Relaxed structures from a DFT study of these cases:
- an O vacancy with added H near the interface of Al2O3 on 4H-SiC(0001)
- an O vacancy near the interface of Al2O3 on 4H-SiC(0001)

They can include metastable forms and reference structures, such as a clean host or a free molecule. Learned potentials proposed many of the starting structures, and made any amorphous part.

A periodic cell (Al50C75H5O80Si75, charge +2, net moment 1 μB), relaxed in r2SCAN:
285
Lattice="11.0974 0 0 -0.4268 11.0892 0 0.2194 0.2714 24.2736" pbc="T T T"
C 8.172 0.788 0.12
C 10.319 3.07 0.22
C 7.308 3.736 0.208
C 4.275 4.428 0.169
C 6.478 6.646 0.219
C 0.436 8.196 0.208
C 8.675 8.905 0.249
C 5.579 9.619 0.173
C 0.053 0.082 0.289
C 5.169 1.507 0.308
C 3.423 7.5 0.269
C 2.582 10.465 0.287
C 2.206 2.326 0.374
C 1.286 5.224 0.372
C 9.456 5.968 0.421
Si 6.479 0.256 0.796
Si 8.601 2.512 0.786
Si 5.602 3.26 0.833
Si 4.734 6.178 0.757
Si 6.888 8.391 0.778
Si 8.996 10.674 0.846
Si 0.453 1.831 0.879
Si 7.726 5.439 0.893
Si 1.7 7.003 0.863
Si 3.919 9.195 0.893
Si 0.869 9.888 0.881
Si 3.487 1.063 0.977
Si 2.633 4.045 0.996
Si 10.701 4.729 1.048
Si 9.91 7.688 0.981
C 6.47 0.289 2.719
C 8.602 2.514 2.721
C 5.603 3.261 2.744
C 4.737 6.216 2.701
C 6.909 8.43 2.704
C 9.026 10.659 2.748
C 3.474 1.051 2.823
C 0.494 1.795 2.776
C 2.62 4.016 2.845
C 7.734 5.462 2.782
C 1.753 6.957 2.772
C 9.884 7.697 2.837
C 3.892 9.193 2.77
C 0.916 9.916 2.774
C 10.721 4.732 2.88
Si 5.189 7.938 3.345
Si 1.759 0.55 3.411
Si 9.873 1.295 3.383
Si 6.895 2.022 3.352
Si 3.916 2.781 3.427
Si 8.999 4.228 3.422
Si 6.02 4.988 3.377
Si 3.05 5.75 3.409
Si 8.163 7.195 3.393
Si 2.189 8.681 3.401
Si 10.303 9.432 3.406
Si 7.32 10.154 3.362
Si 4.346 10.901 3.4
Si 0.914 3.502 3.455
Si 0.064 6.469 3.452
C 1.77 0.548 5.307
C 9.882 1.296 5.29
C 6.894 2.027 5.268
C 3.912 2.77 5.317
C 0.923 3.502 5.336
C 9.018 4.242 5.313
C 6.03 4.99 5.284
C 3.055 5.734 5.309
C 0.069 6.464 5.333
C 8.17 7.203 5.291
C 5.187 7.941 5.264
C 2.198 8.678 5.301
C 10.311 9.43 5.299
C 7.322 10.156 5.27
C 4.336 10.899 5.294
Si 6.472 0.301 5.888
Si 3.481 1.04 5.917
Si 0.493 1.776 5.932
Si 8.594 2.52 5.908
Si 5.624 3.264 5.907
Si 2.632 4.003 5.934
Si 10.732 4.735 5.936
Si 7.739 5.481 5.91
Si 4.762 6.223 5.914
Si 1.776 6.956 5.937
Si 9.88 7.702 5.912
Si 6.892 8.434 5.893
Si 3.908 9.171 5.905
Si 0.921 9.91 5.922
Si 9.029 10.657 5.898
C 6.471 0.301 7.784
C 3.486 1.039 7.816
C 0.504 1.773 7.829
C 8.598 2.526 7.804
C 5.632 3.269 7.808
C 2.637 3.997 7.831
C 10.738 4.734 7.828
C 7.753 5.488 7.805
C 4.767 6.222 7.818
C 1.779 6.946 7.831
C 9.886 7.702 7.799
C 6.895 8.434 7.794
C 3.906 9.172 7.814
C 0.929 9.9 7.818
C 9.035 10.657 7.792
Si 8.176 0.797 8.393
Si 5.2 1.54 8.404
Si 10.309 3.002 8.434
Si 7.336 3.777 8.44
Si 4.347 4.494 8.438
Si 9.461 5.984 8.433
Si 6.476 6.708 8.433
Si 0.494 8.173 8.443
Si 8.606 8.931 8.405
Si 5.618 9.666 8.403
Si 2.627 10.407 8.446
Si -0.349 11.13 8.432
Si 2.216 2.271 8.451
Si 1.351 5.22 8.457
Si 3.482 7.446 8.451
C 8.177 0.8 10.29
C 5.205 1.555 10.306
C 10.3 2.989 10.328
C 4.354 4.488 10.348
C 9.475 5.998 10.314
C 0.497 8.155 10.348
C 8.601 8.938 10.302
C 5.615 9.655 10.325
C 10.755 11.11 10.333
C 2.233 2.268 10.384
C 7.347 3.803 10.37
C 1.354 5.199 10.372
C 6.483 6.711 10.35
C 3.474 7.444 10.364
C 2.629 10.412 10.37
Si 6.473 0.304 10.859
Si 0.499 1.758 10.915
Si 8.584 2.517 10.895
Si 5.654 3.277 10.917
Si 10.714 4.728 10.944
Si 6.902 8.432 10.859
Si 3.908 9.167 10.941
Si 9.025 10.662 10.883
Si 3.524 1.044 10.955
Si 2.648 3.999 10.957
Si 7.808 5.543 11.014
Si 4.772 6.22 10.955
Si 1.764 6.915 10.969
Si 9.879 7.711 10.953
Si 0.921 9.863 10.968
H 0.509 1.706 12.394
H 4.762 6.203 12.449
O 10.59 4.699 12.532
O 8.999 10.717 12.529
O 8.437 2.436 12.562
O 5.652 3.194 12.601
O 2.803 4.015 12.649
O 1.794 6.851 12.643
O 9.725 7.892 12.618
O 6.926 8.347 12.59
O 3.911 9.273 12.582
O 0.862 9.637 12.619
O 3.744 1.099 12.651
O 7.968 5.751 12.652
H 6.962 9.219 13.015
Al 4.069 2.984 13.586
Al 8.204 7.322 13.601
Al 3.929 10.724 13.56
Al 9.519 1.087 13.707
Al 9.424 4.154 13.709
Al 10.088 9.451 13.7
Al 6.935 2.507 13.815
Al 1.785 8.374 13.765
Al 2.523 5.419 13.957
O 10.317 2.636 14.149
O 10.415 11.13 14.387
O 7.853 1.014 14.505
O 7.795 3.833 14.611
O 8.579 8.917 14.575
O 2.58 10.071 14.591
O 5.176 2.032 14.661
O 3.945 4.446 14.753
O 2.779 7.085 14.759
O 0.316 8.707 14.817
O 2.015 1.677 14.861
Al 1.008 11.086 14.91
O 1.246 4.558 14.985
O 9.771 5.33 15.04
O 5.082 10.46 15.016
Al 0.699 2.813 15.08
O 7.586 6.817 15.237
Al 7.925 5.164 15.792
Al 6.608 11.206 15.751
Al 0.124 5.512 16.027
Al 3.8 9.601 16.082
Al 8.08 8.399 16.232
Al 4.707 1.455 16.262
Al 4.444 4.446 16.453
Al 2.798 7.179 16.526
O 10.934 2.405 16.629
O 0.532 10.708 16.625
O 0.946 6.908 16.686
Al 0.309 8.622 16.669
O 6.251 4.394 16.758
O 4.507 8.014 16.811
O 2.278 8.907 16.841
O 6.379 1.401 16.878
O 7.289 10.028 16.856
O 3.451 11.145 16.947
O 4.034 2.828 17.159
O 9.634 8.468 17.152
O 8.919 5.104 17.322
O 3.243 5.562 17.289
Al 0.205 0.995 17.623
Al 6.836 2.951 17.733
O 0.352 4.699 17.66
O 7.248 7.446 17.698
Al 10.037 3.583 17.776
Al 1.899 10.479 17.836
O 8.523 2.656 18.109
Al 5.593 7.786 18.224
O 1.855 1.125 18.353
Al 8.633 6.523 18.37
Al 1.873 5.185 18.451
O 9.61 11.211 18.532
Al 3.272 2.151 18.616
O 0.544 9.083 18.599
Al 7.085 10.324 18.672
O 5.504 9.498 18.865
Al 9.863 9.125 19.01
O 10.664 2.556 19.195
O 2.371 3.579 19.234
O 2.673 10.015 19.319
Al 9.123 1.454 19.413
O 6.133 3.475 19.363
O 9.81 7.272 19.432
O 7.346 0.827 19.527
O 4.593 1.193 19.457
O 5.328 6.475 19.521
O 8.131 9.296 19.601
O 1.676 6.464 19.69
Al 4.28 10.473 19.685
O 8.112 5.532 19.753
Al 1.753 8.443 19.833
Al 6.454 5.137 19.955
Al 1.002 2.848 20.135
Al 5.892 2.06 20.47
O 3.362 8.162 20.599
Al 9.422 6.301 20.929
O 10.17 9.734 20.9
O 1.514 1.368 21.031
Al 4.396 6.918 21.084
O 9.609 1.183 21.198
O 0.642 4.199 21.175
Al 1.492 5.825 21.439
Al 8.499 9.194 21.405
O 4.498 10.345 21.439
Al 11.145 0.268 21.49
O 1.338 9.124 21.513
O 4.406 2.558 21.594
O 3.404 5.48 21.599
O 11.016 6.857 21.738
O 8.27 7.408 21.714
O 7.194 2.346 21.784
O 6.432 5.155 21.784
O 5.719 7.896 21.852
O 9.235 4.702 22.008
O 7.261 10.378 21.959
Al 2.969 1.443 22.135
Al 3.003 9.344 22.051
Al 8.254 0.956 22.387
Al 7.647 3.965 22.518
Al -0.002 8.516 22.549
Al 5.747 9.616 22.483
Al 3.929 4.073 22.613
Al 6.872 6.796 22.568
Al 10.826 4.21 22.738
O 2.746 10.963 23.037
O 0.394 0.368 23.137
O 3.5 8.029 23.11
O 9.378 9.162 23.102
O 2.593 2.827 23.172
O 1.22 5.256 23.216
H 5.362 1.769 23.488
H 9.727 6.288 23.607

A periodic cell (Al50C75H5O80Si75, charge +2, net moment 1 μB), relaxed in r2SCAN:
285
Lattice="11.0974 0 0 -0.4268 11.0892 0 0.2194 0.2714 24.2736" pbc="T T T"
C 8.176 0.79 0.118
C 10.322 3.073 0.224
C 7.312 3.737 0.209
C 4.28 4.429 0.167
C 6.483 6.647 0.219
C 0.44 8.197 0.208
C 8.68 8.907 0.249
C 5.584 9.62 0.172
C 0.058 0.084 0.286
C 5.173 1.509 0.306
C 3.427 7.501 0.271
C 2.586 10.467 0.284
C 2.21 2.329 0.373
C 1.29 5.227 0.376
C 9.461 5.97 0.423
Si 6.484 0.258 0.794
Si 8.605 2.514 0.786
Si 5.606 3.263 0.834
Si 4.739 6.179 0.757
Si 6.892 8.393 0.777
Si 9.002 10.676 0.844
Si 0.457 1.834 0.879
Si 7.73 5.441 0.893
Si 1.705 7.005 0.865
Si 3.924 9.197 0.892
Si 0.873 9.89 0.879
Si 3.492 1.065 0.975
Si 2.639 4.047 0.996
Si 9.915 7.69 0.983
Si 10.706 4.733 1.053
C 6.476 0.292 2.717
C 8.607 2.518 2.72
C 5.608 3.265 2.744
C 4.742 6.219 2.7
C 6.915 8.433 2.703
C 9.033 10.663 2.746
C 3.48 1.054 2.821
C 0.5 1.799 2.776
C 2.626 4.02 2.845
C 7.739 5.465 2.782
C 1.759 6.962 2.773
C 9.89 7.7 2.837
C 3.898 9.196 2.769
C 0.922 9.92 2.772
C 10.727 4.737 2.883
Si 5.195 7.941 3.344
Si 1.765 0.553 3.409
Si 9.878 1.299 3.382
Si 6.901 2.026 3.35
Si 3.922 2.784 3.427
Si 9.005 4.231 3.422
Si 6.026 4.992 3.378
Si 3.057 5.755 3.409
Si 8.17 7.197 3.393
Si 2.196 8.686 3.401
Si 10.31 9.436 3.406
Si 7.327 10.157 3.359
Si 4.352 10.905 3.397
Si 0.921 3.507 3.455
Si 0.072 6.474 3.454
C 1.777 0.552 5.304
C 9.887 1.301 5.288
C 6.901 2.034 5.264
C 3.919 2.774 5.317
C 0.931 3.508 5.336
C 9.026 4.248 5.311
C 6.036 4.996 5.286
C 3.062 5.74 5.31
C 0.079 6.472 5.335
C 8.179 7.205 5.289
C 5.195 7.944 5.263
C 2.206 8.685 5.3
C 10.32 9.434 5.298
C 7.33 10.16 5.265
C 4.344 10.903 5.29
Si 6.481 0.308 5.88
Si 3.489 1.043 5.914
Si 0.498 1.781 5.926
Si 8.601 2.528 5.907
Si 5.631 3.271 5.907
Si 2.642 4.011 5.932
Si 10.741 4.743 5.935
Si 7.748 5.485 5.912
Si 4.768 6.228 5.918
Si 1.786 6.965 5.941
Si 9.887 7.708 5.915
Si 6.902 8.437 5.889
Si 3.917 9.175 5.901
Si 0.929 9.915 5.921
Si 9.036 10.661 5.897
C 6.483 0.311 7.77
C 3.493 1.042 7.815
C 0.508 1.778 7.818
C 8.605 2.537 7.804
C 5.638 3.276 7.808
C 2.648 4.007 7.828
C 10.75 4.747 7.824
C 7.763 5.492 7.805
C 4.773 6.227 7.826
C 1.792 6.96 7.84
C 9.893 7.71 7.802
C 6.907 8.436 7.781
C 3.921 9.178 7.809
C 0.939 9.905 7.82
C 9.045 10.659 7.789
Si 8.189 0.802 8.382
Si 5.211 1.547 8.398
Si 2.217 2.282 8.434
Si 10.321 3.015 8.421
Si 7.336 3.785 8.445
Si 4.358 4.497 8.449
Si 9.468 5.994 8.437
Si 6.487 6.714 8.437
Si 8.607 8.936 8.415
Si 5.643 9.672 8.386
Si 2.639 10.406 8.437
Si -0.34 11.135 8.431
Si 1.363 5.232 8.453
Si 3.498 7.458 8.457
Si 0.497 8.181 8.451
C 8.195 0.81 10.271
C 5.209 1.558 10.297
C 10.319 3.011 10.31
C 9.483 6.011 10.319
C 6.494 6.713 10.331
C 8.597 8.947 10.308
C 5.651 9.673 10.282
C -0.328 11.116 10.333
C 2.228 2.283 10.351
C 7.342 3.805 10.388
C 4.363 4.486 10.374
C 1.371 5.22 10.364
C 3.497 7.474 10.4
C 0.498 8.166 10.359
C 2.645 10.41 10.381
Si 8.608 2.527 10.845
Si 6.495 0.315 10.851
Si 3.511 1.059 10.905
Si 0.504 1.77 10.902
Si 10.731 4.751 10.934
Si 6.901 8.434 10.94
Si 3.97 9.217 10.879
Si 9.032 10.665 10.881
Si 5.652 3.258 10.958
Si 2.647 4.005 10.952
Si 7.812 5.558 11.021
Si 4.802 6.225 10.962
Si 1.771 6.935 10.974
Si 9.866 7.733 10.971
Si 0.932 9.866 10.98
H 0.511 1.735 12.382
O 8.496 2.44 12.51
O 10.647 4.729 12.526
H 4.784 6.204 12.459
O 9.033 10.755 12.522
O 3.633 1.125 12.573
O 2.769 3.997 12.649
O 1.792 6.867 12.646
O 9.672 7.945 12.629
O 6.778 8.349 12.571
O 4.247 9.456 12.607
O 0.921 9.638 12.629
O 5.635 3.081 12.677
O 7.992 5.76 12.659
H 5.132 9.028 12.823
Al 3.91 2.835 13.602
Al 8.015 7.47 13.554
Al 9.538 1.109 13.688
Al 7.102 2.557 13.675
Al 9.451 4.259 13.695
Al 10.007 9.472 13.722
Al 3.982 11.016 13.741
Al 1.704 8.335 13.798
Al 2.522 5.368 13.97
O 10.283 2.683 14.149
O 10.4 11.145 14.403
O 7.83 1.056 14.465
O 4.772 1.602 14.621
O 7.806 3.877 14.576
O 8.529 8.981 14.607
O 2.62 10.084 14.563
O 1.97 1.685 14.789
O 3.919 4.321 14.766
O 2.766 7.047 14.764
O 0.278 8.723 14.826
Al 1.008 11.071 14.873
O 1.233 4.55 14.998
Al 0.666 2.811 15.075
O 9.774 5.368 15.061
O 5.15 10.33 15.067
O 7.548 6.856 15.223
Al 6.624 11.186 15.716
Al 7.93 5.21 15.76
Al 0.121 5.511 16.041
Al 3.826 9.549 16.081
Al 8.066 8.417 16.239
Al 4.665 1.396 16.349
Al 4.415 4.412 16.465
Al 2.785 7.154 16.537
O 10.935 2.396 16.634
O 0.552 10.702 16.606
O 6.218 4.383 16.732
O 0.935 6.906 16.69
Al 0.297 8.62 16.675
O 6.371 1.439 16.799
O 4.49 7.958 16.834
O 2.273 8.886 16.817
O 7.31 10.061 16.881
O 3.475 11.065 17.001
O 4.013 2.799 17.191
O 9.626 8.467 17.158
O 8.88 5.095 17.317
O 3.213 5.527 17.287
Al 0.216 0.973 17.604
Al 6.836 2.962 17.702
O 0.326 4.7 17.67
O 7.244 7.451 17.705
Al 10.019 3.574 17.773
Al 1.902 10.449 17.836
O 8.514 2.633 18.084
Al 5.587 7.764 18.235
O 1.857 1.106 18.347
Al 8.627 6.521 18.369
Al 1.851 5.172 18.462
O 9.631 11.208 18.537
O 0.544 9.075 18.592
Al 3.249 2.145 18.659
Al 7.075 10.315 18.678
O 5.498 9.481 18.866
Al 9.86 9.124 19.009
O 10.637 2.575 19.209
O 2.345 3.573 19.25
O 6.139 3.467 19.349
O 2.659 9.999 19.334
Al 9.123 1.447 19.404
O 9.808 7.269 19.431
O 7.336 0.824 19.52
O 4.589 1.181 19.458
O 5.326 6.457 19.528
O 8.132 9.299 19.607
O 1.667 6.457 19.693
Al 4.271 10.457 19.68
O 8.113 5.528 19.755
Al 1.747 8.431 19.84
Al 6.456 5.124 19.957
Al 0.972 2.851 20.153
Al 5.903 2.049 20.456
O 3.357 8.145 20.602
Al 9.421 6.299 20.928
O 10.174 9.725 20.9
O 1.511 1.368 21.026
Al 4.397 6.908 21.09
O 9.606 1.171 21.193
O 0.633 4.205 21.188
Al 1.493 5.824 21.447
Al 8.501 9.193 21.408
O 4.497 10.333 21.434
Al 11.144 0.261 21.487
O 1.338 9.115 21.518
O 4.407 2.554 21.584
O 3.402 5.472 21.6
O 11.013 6.854 21.74
O 8.272 7.407 21.715
O 7.196 2.343 21.779
O 6.43 5.148 21.785
O 5.721 7.89 21.851
O 9.23 4.704 22.012
Al 3.004 9.338 22.049
O 7.261 10.376 21.96
Al 2.968 1.441 22.133
Al 8.255 0.953 22.386
Al 7.646 3.961 22.519
Al 5.748 9.61 22.482
Al 3.935 4.067 22.612
Al 6.874 6.792 22.568
Al -0.002 8.511 22.552
Al 10.819 4.223 22.748
O 2.749 10.962 23.034
O 0.398 0.374 23.134
O 3.505 8.026 23.11
O 9.381 9.163 23.102
O 2.598 2.827 23.169
O 1.22 5.262 23.222
H 5.366 1.773 23.485
H 9.731 6.292 23.608

A periodic cell (Al50C75H5O80Si75, charge +1), relaxed in r2SCAN:
285
Lattice="11.0974 0 0 -0.4268 11.0892 0 0.2194 0.2714 24.2736" pbc="T T T"
C 8.175 0.779 0.124
C 10.326 3.055 0.21
C 7.318 3.732 0.202
C 4.282 4.419 0.163
C 6.48 6.64 0.223
C 0.439 8.185 0.209
C 5.58 9.611 0.175
C 0.055 0.071 0.297
C 5.175 1.501 0.306
C 3.428 7.491 0.271
C 8.678 8.896 0.258
C 2.586 10.455 0.284
C 2.212 2.314 0.37
C 1.29 5.208 0.352
C 9.46 5.963 0.414
Si 6.483 0.249 0.796
Si 8.608 2.505 0.78
Si 5.611 3.256 0.827
Si 4.739 6.171 0.757
Si 6.89 8.385 0.779
Si 0.46 1.822 0.878
Si 7.733 5.435 0.889
Si 1.704 6.991 0.853
Si 3.922 9.189 0.893
Si 0.873 9.879 0.88
Si 8.999 10.667 0.851
Si 3.493 1.056 0.972
Si 2.639 4.037 0.986
Si 10.705 4.721 1.03
Si 9.914 7.68 0.984
C 6.477 0.29 2.715
C 8.61 2.517 2.714
C 5.613 3.265 2.735
C 4.744 6.218 2.696
C 6.917 8.432 2.701
C 9.033 10.661 2.748
C 3.482 1.053 2.816
C 0.501 1.798 2.772
C 2.626 4.021 2.834
C 7.743 5.466 2.776
C 1.758 6.958 2.762
C 9.892 7.698 2.835
C 3.898 9.196 2.767
C 0.923 9.917 2.77
C 10.729 4.735 2.865
Si 6.904 2.026 3.346
Si 5.197 7.942 3.341
Si 1.766 0.554 3.404
Si 9.88 1.299 3.378
Si 3.924 2.788 3.415
Si 0.92 3.509 3.445
Si 9.009 4.232 3.414
Si 6.03 4.993 3.371
Si 3.057 5.756 3.4
Si 0.072 6.471 3.447
Si 8.172 7.199 3.392
Si 2.196 8.684 3.396
Si 10.311 9.435 3.405
Si 7.327 10.157 3.361
Si 4.354 10.905 3.395
C 1.779 0.562 5.296
C 9.889 1.307 5.28
C 6.904 2.039 5.256
C 3.922 2.789 5.3
C 0.93 3.518 5.325
C 9.029 4.254 5.303
C 6.042 5.006 5.273
C 3.062 5.753 5.297
C 0.078 6.476 5.327
C 8.182 7.216 5.286
C 5.199 7.954 5.253
C 2.207 8.692 5.293
C 10.321 9.442 5.294
C 7.332 10.167 5.262
C 4.347 10.913 5.282
Si 6.484 0.314 5.882
Si 3.493 1.061 5.898
Si 0.498 1.792 5.918
Si 8.604 2.534 5.902
Si 5.636 3.282 5.895
Si 2.641 4.025 5.917
Si 10.74 4.75 5.935
Si 7.753 5.495 5.906
Si 4.772 6.239 5.904
Si 1.783 6.974 5.934
Si 9.891 7.716 5.916
Si 6.903 8.447 5.893
Si 3.922 9.184 5.895
Si 0.931 9.925 5.915
Si 9.038 10.669 5.896
C 6.485 0.319 7.768
C 3.501 1.075 7.784
C 0.507 1.799 7.808
C 8.609 2.546 7.791
C 5.647 3.296 7.787
C 2.646 4.032 7.803
C 10.747 4.759 7.825
C 7.772 5.51 7.793
C 4.778 6.245 7.797
C 1.784 6.977 7.829
C 9.901 7.729 7.802
C 6.908 8.452 7.782
C 3.925 9.192 7.793
C 0.944 9.929 7.809
C 9.047 10.675 7.783
Si 8.188 0.817 8.389
Si 5.222 1.567 8.381
Si 2.218 2.31 8.408
Si 10.314 3.028 8.43
Si 7.352 3.802 8.429
Si 4.359 4.521 8.418
Si 9.473 6.015 8.443
Si 6.49 6.728 8.431
Si 3.496 7.469 8.438
Si 8.61 8.952 8.418
Si 5.639 9.682 8.409
Si 2.657 10.441 8.404
Si -0.339 11.158 8.42
Si 1.36 5.25 8.45
Si 0.503 8.209 8.452
C 8.186 0.819 10.268
C 5.238 1.589 10.268
C 2.226 2.329 10.313
C 10.304 3.022 10.325
C 7.368 3.829 10.35
C 4.363 4.515 10.321
C 9.494 6.045 10.328
C 6.497 6.724 10.318
C 3.487 7.47 10.345
C 8.603 8.965 10.301
C 5.642 9.681 10.306
C 2.678 10.471 10.306
C -0.328 11.149 10.325
C 1.362 5.245 10.364
C 0.512 8.219 10.381
Si 3.538 1.14 10.838
Si 6.489 0.32 10.88
Si 0.514 1.803 10.898
Si 8.583 2.528 10.889
Si 5.673 3.308 10.884
Si 2.659 4.041 10.932
Si 10.724 4.764 10.948
Si 4.798 6.247 10.936
Si 3.956 9.191 10.904
Si 0.983 9.941 10.903
Si 9.025 10.681 10.872
Si 7.818 5.571 11.015
Si 1.777 6.961 10.967
Si 9.873 7.773 10.987
Si 6.901 8.442 10.961
H 6.462 0.364 12.372
H 0.567 1.749 12.375
H 4.767 6.213 12.427
O 3.598 1.205 12.548
O 8.402 2.419 12.548
O 10.62 4.718 12.536
O 3.874 9.304 12.536
O 9.018 10.758 12.518
O 5.664 3.222 12.557
O 2.809 4.034 12.626
O 1.748 6.895 12.638
O 6.887 8.295 12.558
O 1.255 9.9 12.588
O 8.011 5.719 12.661
O 9.719 7.989 12.651
Al 2.924 10.632 13.091
Al 4.129 3.019 13.547
Al 7.988 7.394 13.581
Al 9.45 1.126 13.708
Al 9.39 4.207 13.681
Al 6.904 2.487 13.843
Al 1.749 8.282 13.847
Al 9.824 9.49 13.775
Al 2.501 5.347 13.986
O 10.282 2.655 14.11
O 10.241 11.111 14.483
O 7.854 1.033 14.561
O 5.219 2.107 14.641
O 7.779 3.834 14.601
O 3.941 4.442 14.731
O 8.438 8.921 14.653
O 2.531 9.998 14.683
O 2.723 7.017 14.779
O 0.264 8.836 14.78
O 1.862 1.49 14.855
O 1.237 4.469 15.002
Al 0.815 10.925 15.014
Al 0.643 2.723 15.071
O 9.765 5.309 15.056
O 7.535 6.789 15.252
O 5.069 10.648 15.45
Al 7.918 5.149 15.789
Al 6.691 11.204 15.855
Al 0.114 5.445 16.034
Al 3.763 9.661 16.143
Al 4.809 1.25 16.16
Al 8.019 8.359 16.282
Al 4.447 4.358 16.428
Al 2.784 7.156 16.548
O 10.862 2.368 16.632
O 0.897 6.889 16.623
Al 0.26 8.582 16.709
O 0.405 10.634 16.729
O 6.246 4.401 16.776
O 4.45 8.002 16.848
O 6.435 1.432 16.939
O 2.221 8.879 16.878
O 4.061 2.717 17.048
O 7.371 10.019 16.955
O 3.296 11.189 17.071
O 9.598 8.373 17.186
O 8.918 5.087 17.331
O 3.231 5.507 17.264
Al 11.214 0.986 17.684
Al 6.823 2.969 17.748
O 0.36 4.66 17.677
O 7.213 7.414 17.726
Al 10.019 3.567 17.797
Al 1.81 10.435 17.906
O 8.503 2.679 18.204
Al 5.558 7.765 18.235
O 1.756 1.091 18.424
Al 1.911 5.091 18.45
Al 8.634 6.516 18.369
Al 3.287 2.008 18.465
O 0.51 9.026 18.648
O 9.537 11.175 18.591
Al 7.087 10.3 18.73
O 5.49 9.478 18.88
Al 9.833 9.088 19.055
O 10.676 2.495 19.187
O 2.428 3.483 19.169
O 6.113 3.462 19.382
O 2.634 9.977 19.37
O 4.578 1.158 19.469
Al 9.09 1.449 19.462
O 5.313 6.449 19.533
O 9.806 7.242 19.46
O 7.325 0.798 19.599
O 1.691 6.395 19.672
O 8.105 9.236 19.656
Al 4.255 10.451 19.678
O 8.103 5.521 19.758
Al 1.738 8.385 19.854
Al 6.446 5.118 19.955
Al 1.064 2.754 20.074
Al 5.888 2.026 20.462
O 3.345 8.111 20.613
Al 9.421 6.263 20.935
O 10.16 9.71 20.923
O 1.522 1.314 21.054
O 0.694 4.115 21.146
Al 4.4 6.886 21.091
O 9.609 1.173 21.23
Al 1.505 5.764 21.416
Al 8.495 9.161 21.442
O 4.491 10.308 21.435
Al 11.143 0.245 21.504
O 1.33 9.082 21.53
O 4.425 2.524 21.613
O 3.415 5.442 21.599
O 11.031 6.814 21.731
O 7.195 2.33 21.795
O 6.439 5.135 21.791
O 8.289 7.369 21.753
O 5.726 7.871 21.851
O 9.261 4.655 21.992
Al 2.998 9.319 22.044
O 7.262 10.352 21.989
Al 2.985 1.418 22.127
Al 8.245 0.937 22.397
Al 7.66 3.944 22.51
Al 5.738 9.59 22.485
Al 3.944 4.04 22.61
Al 6.871 6.77 22.575
Al -0.002 8.473 22.554
Al 10.857 4.142 22.703
O 2.749 10.941 23.037
O 0.39 0.355 23.15
O 3.518 8.02 23.113
O 9.384 9.142 23.116
O 2.603 2.803 23.169
O 1.228 5.217 23.197
H 5.37 1.763 23.485
H 9.734 6.276 23.6
